Simulation summary

According to r²SCAN on HSE06 geometries, Mg at the In position (Mg_In) in bixbyite In₂O₃ (charge 0, spin 1/2, on the In site with 6 O at a mean 2.19 Å, about C2 symmetry, nucleus: In with 6 O at 2.17 to 2.23 Å, 4.74 Å from the atom with the most spin, mean of 2 alike) (remark: a lower, rearranged state exists) has a quadrupole coupling eQVzz/h of ¹¹⁵In of 147 MHz and a net spin on the atom (in its Voronoi cell) of 0.000 electrons. At the HSE06 on r²SCAN geometries level, an O atom (bonded to 1 In, 1 Ga and 1 Zn at 1.80 to 2.06 Å) in a-InGaZnO (In:Ga:Zn = 4:2:3) (defect-free, melt-quenched sample 6) (remark: such values missed their lab check; a learned potential made the glass) shows a quadrupole coupling C_Q of ¹⁷O of 4.91 MHz. At the r²SCAN+rVV10 level, a Pca2_1 ZrO₂ (001) slab in vacuum (2 cation layers) (polarized along c, with OH⁻ and H⁺ bound to the positive and negative surfaces respectively, each at a coverage of 1 per 27 Å²) (remark: not checked against measurements; it may have no barrier to the lower form; only metastable) shows a mean bond length of O bound to 2 cations (at the polarization's negative face) of 1.99 Å, a mean Bader charge of O bound to 2 cations (at the polarization's negative face) of -1.23 e, a mean bond length of O bound to 3 cations (at the polarization's negative face) of 2.15 Å, a mean Bader charge of O bound to 3 cations (at the polarization's negative face) of -1.34 e, a mean bond length of O bound to 4 cations (at the polarization's negative face) of 2.17 Å and a mean Bader charge of O bound to 4 cations (at the polarization's negative face) of -1.33 e. According to ωB97X-V, an intermediate in the gas-phase ligand metathesis MoF₅ + AlCl₃ → MoClF₄ + AlCl₂F (doublet, with both the old and the new bonds) has a Mo-F distance (bond that the reaction breaks) of 2.11 Å, a Mo-F Mayer bond order (bond that the reaction breaks) of 0.34, a Al-Cl distance (bond that the reaction breaks) of 2.28 Å, a Al-Cl Mayer bond order (bond that the reaction breaks) of 0.65, a Mo-Cl distance (bond that the reaction forms) of 2.51 Å and a Mo-Cl Mayer bond order (bond that the reaction forms) of 0.66. According to CCSD(T)//ωB97X-D3(BJ), gaseous ZnMe2 (name: dimethylzinc) has a vertical ionization energy of 9.48 eV. According to HISS, a Sb–Cl defect pair (Sb_Si–Clᵢ) in diamond cubic Si (total spin moment of 0 μB in the +2 charge state and 1 μB in the +1 charge state) (remark: one charge is never the lowest (negative U); the pair isn't bound at some charges; such barriers missed their lab check, and real ones can be far lower) has a classical capture barrier from the configuration-coordinate curves (hole capture at charge +1) of 0.22 eV. According to rev-vdW-DF2, surface-bound Ta(C₂H₄)F₄ on aluminum-terminated Al₃Ta(110) (remark: some starts fell apart, so it may be short-lived) has a shortest bond from adsorbate Ta to surface Al of 2.89 Å, a shortest bond from adsorbate Ta to surface Ta of 3.00 Å, a shortest bond from adsorbate C to surface Al of 2.22 Å, a shortest bond from adsorbate F to surface Al of 1.78 Å, a longest Ta-C bond length within the adsorbate of 2.29 Å and a C-C bond length within the adsorbate of 1.49 Å. At the rev-vdW-DF2 level, BCl2 adsorbed on Co(0001) shows a net Bader charge on the adsorbate of -0.40 e, a work function change on adsorption (one adsorbate per 0.85 nm²) of -0.13 eV and a highest harmonic wavenumber of the adsorbate of 623 cm-1. According to LAK on r²SCAN geometries, an O atom (bonded to 3 In and 1 Ga; 3.33 Å from the defect) at an O vacancy holding one H (charge -1; as H on metal; the missing O was bonded to 3 In and 1 Ga; nearest metals Ga at 1.7 Å, In at 1.8 Å, In at 2.5 Å, Ga at 3.6 Å and Ga at 3.7 Å) in amorphous In-Ga oxide (In:Ga = 1:1) (remark: such values missed their lab check; a learned potential made the glass; metals trap two of the electrons, and in HSE06 such forms are almost never as stable as charge +1) has a quadrupole coupling C_Q of ¹⁷O of -1.30 MHz. According to PBE0-D3(BJ)//ωB97X-D3(BJ), the gas-phase DI process e⁻ + NiCl(NH₂) → 2e⁻ + NiCl⁺ + NH₂ (remark: not checked against measurements) has a thermochemical threshold energy at 0 K of 12.23 eV. According to PW6B95-D3(BJ)//ωB97X-D3(BJ), the ligand-exchange pathway from TaF₅ + SiH₂I₂ to TaF₄I + SiH₂FI in the gas phase (remark: not checked against measurements) has a reaction enthalpy at 298 K of -8.2 kJ/mol. According to r²SCAN + transition-state theory with a kT/h prefactor, an O vacancy near the interface of amorphous SiO2 on amorphous InGaZnO4 (2.2 Å into the amorphous InGaZnO4 from interface 2, total charge +1, reaction: H in the O vacancy → the vacancy + H on a nearby anion) (remark: one path at one site in one model; the products have a lower arrangement; not checked against measurements) has a log10 of the zero-point-corrected reverse rate per second (at 125 °C) of 1.7 and a log10 of the zero-point-corrected reverse rate per second (at 400 °C) of 6.5. At the rev-vdW-DF2 level, the dissociation step *CH₃OH → *CH₃ + *OH on the Al-terminated (001) facet of theta-phase CuAl₂ (remark: not checked against measurements) shows a reaction energy (each species adsorbed separately) of -1.68 eV. According to ωB97M-V/SMD//B3LYP-D4, the aqueous oxidation of the Si-Si bond of Si(OH)3-SiH2BH3⁻ (a cluster model of boron-doped silicon) by peracetic acid (microsolvated by 3 additional waters, 1 mol/L etchant, concerted oxidation) (remark: this method missed its lab check) has a Gibbs energy barrier at 25 °C (largest rise from the reactants or any minimum reached first) of 97.0 kJ/mol, a log10 of the Eyring rate per bond in s⁻¹ (25 °C, 1 mol/L of etchant) of -4.2 and a log10 of the second-order Eyring rate constant per bond in L mol⁻¹ s⁻¹ (25 °C, dilute limit) of -4.2. At the HSE06 level, wurtzite GaN with 8.33% Li and 16.7% Hf on the cation sublattice (relaxed lattice parameters and positions (zero stress), one Ga₃₆Hf₈Li₄N₄₈ SQS, no configurational averaging) (remark: the same calculation in r2SCAN+rVV10 missed its lab check) shows an optical permittivity perpendicular to c of 5.30 and an optical permittivity along c of 5.47. At the HSE06 on r²SCAN+rVV10 geometries level, Hf₀.₅Zr₀.₅O₂, tetragonal, S.G. P42/nmc, 6.25% of cation sites occupied by Si (-2% biaxial strain relative to the polar phase's (111) plane, lowest-energy orientation for this phase, one Hf₁₅Zr₁₅Si₂O₆₄ SQS cell) (remark: not checked against measurements; the tetragonal cell is distorted, and is tetragonal only on average) shows a highest filled level relative to the polar Pca21 film's (aligned at the anions) of -0.10 eV and a lowest empty level relative to the polar Pca21 film's (aligned at the anions) of 0.01 eV. According to r²SCAN on r²SCAN+rVV10 geometries, an O atom (in C10H14IrO4; bonded to C and Ir; one of 4 alike) of the adsorbed product of the step N-H* + Ir(acac)3 → N-Ir(acac)2* + Hacac on Si₃N₄(0001) (β phase, NH₂: 6.0 nm⁻², NH: 6.0 nm⁻²) (surface coverage 0.67 nm⁻²) (remark: the product may have lower forms) has a Bader charge of O (ground state) of -1.11 e and a range of the initial-state O 1s shifts over the like atoms (highest less lowest) of 0.38 eV. At the rev-vdW-DF2 level, an adlayer of SiCl on Rh(211) (1.07 nm² cell) (remark: the surface itself rearranges) shows a work function (11.2 per nm²) of 5.19 eV and a mean Bader charge per adsorbate (11.2 per nm²) of 0.69 e. At the r²SCAN level, a Zn atom (neighbours O at 1.87, 1.88 and 1.94 Å; nearest metal Ga at 2.68 Å; 2.35 Å from the defect) at an O vacancy (charge +1; the missing O was bonded to 1 In, 1 Ga and 1 Zn; nearest metals Ga at 1.6 Å, Zn at 2.4 Å, In at 3.3 Å, Zn at 3.3 Å and Zn at 3.4 Å) in amorphous InGaZnO4 of low density (5.24 g/cm³) (remark: not checked against measurements; a learned potential made the glass; the isotropic part lacks core polarization; this form is never the stable one in HSE06) shows an isotropic ⁶⁷Zn hyperfine coupling of 5.2 MHz, a principal ⁶⁷Zn hyperfine value (smallest in size) of 1.1 MHz, a principal ⁶⁷Zn hyperfine value (middle in size) of 2.2 MHz and a principal ⁶⁷Zn hyperfine value (largest in size) of 12.2 MHz. According to ωB97X-D3(BJ), the reactant complex of the gas-phase silylation Ti(N(CH3)2)4 + SiH4 → Ti(N(CH3)2)3(SiH3) + HN(CH3)2 (S = 0) has a H-N distance (bond that the reaction forms) of 2.89 Å and a H-N Mayer bond order (bond that the reaction forms) of 0.00. According to r²SCAN on r²SCAN+rVV10 geometries, a surface O atom (bonded to 3 Hf, and to Hf of the adsorbate; 1.3 Å below the adsorbate-free surface's top heavy atom) beside reacted Hf(NMe2)4 (split into C6H18HfN3 (on Hf and O) and C2H7N (with H from the slab, with no bond to the surface)) on hydroxylated monoclinic HfO2(-111), with 2.3 terminal OH and 2.3 bridging OH per nm² (coverage 0.76 per nm²) (remark: other products may be lower) has a Bader charge of O (ground state) of -1.37 e and a Bader charge of O (with the core hole, counting its charge) of -0.83 e. At the r²SCAN+rVV10//rev-vdW-DF2 level, the reaction CF3C(O)2CHC(CF3)O* → CHC(CF3)O* + CF3C(O)O* on Ir(111) (remark: the same calculation in rev-vdW-DF2 missed its lab check) shows an activation barrier from the adsorbed reactant of 0.18 eV. According to LAK on r²SCAN geometries, an In atom (bonded to 5 O; to 6 O without the defect; 3.58 Å from the defect) at interstitial H (charge -1; as H on metal; nearest metals Zn at 1.6 Å, In at 2.3 Å, In at 2.6 Å, Ga at 3.4 Å and In at 3.6 Å) in a-InGaZnO (In:Ga:Zn = 2:2:1) (remark: such values missed their lab check, which had only other elements; a learned potential made the glass; usually not the lowest form at this charge) has a quadrupole coupling C_Q of ¹¹⁵In of 318 MHz. According to r²SCAN, the 3C polytype of SiC (F-43m) with gallium substituting for 3.7% of the silicon at a dopant density of 1.8×10²¹ cm⁻³ (without spin-orbit coupling, periodic arrangement of neutral dopant atoms, undoped bulk r2SCAN cell dimensions) (remark: the same calculation in HSE06 missed its lab check) has a theoretical change in the band gap (undoped host with as many holes in jellium) of 0.046 eV, an optical effective mass (undoped host with as many holes in jellium) of 0.719 m_e and a unscreened plasma energy (undoped host with as many holes in jellium) of 1.85 eV.